r2SCAN+rVV10 predicts that Si0.5Ge0.5(100), with OH on each dimer's Si and H on its Ge, on alternate sides of the row, after replacing 1.6 OH per nm² by Cl (simulation cell with a 1.23 nm² cross-section parallel to the surface) (remark: from a provisional projection; one random arrangement of the alloy) has a mean ICOHP of the intact back bonds to Ge, Si before the modification (surface Si bonded to 1 Cl of the added atoms) of -5.36 eV and a mean ICOHP of the intact back bonds to Ge, Si after the modification (surface Si bonded to 1 Cl of the added atoms) of -5.30 eV.